1. mu-Fe6Ta7: r²SCAN density of states within about 0.4 eV of the Fermi level 0.820 states/eV per atom, spin polarisation near the Fermi level 8.97 %, largest spin moment on one atom 2.213 μB
2. MoTaHf4Zr2Ge4 [I4mm]: AM05 density of states within about 0.4 eV of the Fermi level 0.678 states/eV per atom
3. Nb3Si5C8 [P3m1]: SCAN+rVV10 density of states within about 0.4 eV of the Fermi level 0.323 states/eV per atom
4. MnFeCo3Ni3 intermetallic [Cccm]: GGA-PBEsol density of states within about 0.4 eV of the Fermi level 1.249 states/eV per atom, spin polarisation near the Fermi level -4.10 %, largest spin moment on one atom 2.640 μB
5. CoRu2Ni3Si6 [P4mm]: GGA-PBEsol density of states within about 0.4 eV of the Fermi level 0.463 states/eV per atom
6. titanium indium oxide (Ti4InO3) [P6_3/mmc], on the lattice of Ti4InN3: GGA-PBEsol density of states within about 0.4 eV of the Fermi level 0.609 states/eV per atom, shear modulus (Hill average) 82.37 GPa, Young's modulus (Hill average) 216.2 GPa, elastic constant C11 268.5 GPa, elastic constant C12 132.5 GPa, elastic constant C13 163.4 GPa
7. Ti12Cu3Ni intermetallic [I4/mmm], +2% uniaxial strain along [110]: GGA-PBEsol density of states within about 0.4 eV of the Fermi level 1.061 states/eV per atom, energy relative to the unstrained cell 2.076 meV/atom, uniaxial stress, positive in tension 2.096 GPa
8. Ti8Ru3Cu5 [P4mm]: LDA density of states within about 0.4 eV of the Fermi level 1.027 states/eV per atom
9. chromium platinum phosphide (CrPt5P) [P4/mmm], spins alternating (100) planes: GGA-PBEsol density of states within about 0.4 eV of the Fermi level 0.842 states/eV per atom, largest spin moment on one atom 2.734 μB, energy relative to the ferromagnetic start 126.8 meV per Cr atom
10. magnesium cobalt nickel oxide (MgCoNi3O8) [R-3m]: r²SCAN density of states within about 0.4 eV of the Fermi level 0.658 states/eV per atom
11. scandium indium tin selenide (Sc3In3SnSe8) [R-3m]: HSE density of states within about 0.4 eV of the Fermi level 0.095 states/eV per atom
12. HfZrPt12In2 intermetallic [I4/mmm], +4.5% biaxial strain in the (110) plane, other dimensions held: GGA-PBEsol density of states within about 0.4 eV of the Fermi level 0.541 states/eV per atom, energy relative to the unstrained cell 88.95 meV/atom, mean in-plane stress, positive in tension 17.54 GPa
13. Ge3Sn8C [P3m1], -3% biaxial strain in the (0001) plane: r²SCAN density of states within about 0.4 eV of the Fermi level 0.171 states/eV per atom, energy relative to the unstrained cell 19.01 meV/atom, mean in-plane stress, positive in tension -3.538 GPa
14. Fe3Co2Ni7 intermetallic [C2], -1% biaxial strain in the (001) plane: GGA-PBEsol density of states within about 0.4 eV of the Fermi level 0.849 states/eV per atom, spin polarisation near the Fermi level -45.20 %, largest spin moment on one atom 2.719 μB, energy relative to the unstrained cell 3.111 meV/atom, mean in-plane stress, positive in tension -5.097 GPa
15. copper gallium manganese selenide (CuGa4MnSe8) [R3m], on the lattice of CuIn4MnSe8: r²SCAN density of states within about 0.4 eV of the Fermi level 0.203 states/eV per atom, spin polarisation near the Fermi level 71.55 %, largest spin moment on one atom 4.262 μB
16. nickel phosphide (Ni3P) [I-4], -2.4% uniaxial strain along [001]: GGA-PBEsol density of states within about 0.4 eV of the Fermi level 0.652 states/eV per atom, energy relative to the unstrained cell 3.518 meV/atom, uniaxial stress, positive in tension -4.372 GPa
17. InCd2Ag3Ba3Ge6 [F222], +3.38% shear strain between [010] and [100]: GGA-PBEsol density of states within about 0.4 eV of the Fermi level 0.270 states/eV per atom, energy relative to the unstrained cell 3.579 meV/atom, shear stress 1.457 GPa
18. Mo2ZrHfS4Se4 [C2/m]: GFN1-xTB (tight binding) (remark: doubtful: it relaxed to a cell whose proportions differ from the given one's by over 8%) density of states within about 0.4 eV of the Fermi level 0.428 states/eV per atom
19. silver bismuth fluoride (AgBi2F8) [C2/m]: r²SCAN density of states within about 0.4 eV of the Fermi level 0.323 states/eV per atom
20. Ca4Co3Ir3Pb2 intermetallic [R-3m]: r²SCAN density of states within about 0.4 eV of the Fermi level 0.715 states/eV per atom, spin polarisation near the Fermi level -22.79 %, largest spin moment on one atom 1.832 μB
21. zirconium tin platinum selenide (ZrSnPt3Se10) [P3m1]: r2SCAN+rVV10+SOC density of states within about 0.4 eV of the Fermi level 0.140 states/eV per atom
22. Mo3VS7Se [Cm], on the lattice of TaMo3S7Se: GFN1-xTB (tight binding) density of states within about 0.4 eV of the Fermi level 0.561 states/eV per atom
23. titanium rhodium phosphide (TiRhP) [Pnma], on the lattice of ZrRhP: r²SCAN density of states within about 0.4 eV of the Fermi level 0.435 states/eV per atom
24. Cr5B3 [I4/mcm], -1.5% biaxial strain in the (001) plane: optB86b-vdW density of states within about 0.4 eV of the Fermi level 0.814 states/eV per atom
25. Mo3HfSe2Te6 [P3m1], +2.4% uniaxial strain along [0001]: v2-sregTM (remark: doubtful: the run may have ended in a false, metastable or unconverged electronic or spin state) density of states within about 0.4 eV of the Fermi level 0.282 states/eV per atom
26. hafnium zirconium palladium arsenide (HfZr2Pd4As4) [Pm], +0.75% uniaxial strain along [001]: HSE (remark: doubtful: the average over energy may be far from the value at the Fermi level itself, and can even change the other way) density of states within about 0.4 eV of the Fermi level 0.117 states/eV per atom
27. vanadium zirconium platinum sulfide (VZrPt2S8) [P3m1], at 1.5 GPa: SCAN density of states within about 0.4 eV of the Fermi level 0.265 states/eV per atom, spin polarisation near the Fermi level 67.91 %, largest spin moment on one atom 1.394 μB
28. NbCuNi intermetallic [Pma2]: r²SCAN density of states within about 0.4 eV of the Fermi level 1.268 states/eV per atom
29. MgScAu4Zn2 intermetallic [R-3m], R-3m order with 50% unlike pairs: LDA density of states within about 0.4 eV of the Fermi level 0.373 states/eV per atom
30. hafnium cobalt ruthenium silicide (Hf3Co2Ru2Si5) [Pmm2]: r²SCAN density of states within about 0.4 eV of the Fermi level 0.438 states/eV per atom
31. LaMnAl6 intermetallic [P4/mmm], spins ferromagnetic: r²SCAN density of states within about 0.4 eV of the Fermi level 0.360 states/eV per atom, spin polarisation near the Fermi level -34.95 %, largest spin moment on one atom 3.056 μB
32. PuB12 [Fm-3m], +2% uniaxial strain along [001]: PBEsol+SOC density of states within about 0.4 eV of the Fermi level 0.268 states/eV per atom, largest spin moment on one atom 3.787 μB, largest orbital moment on one atom, in size 1.516 μB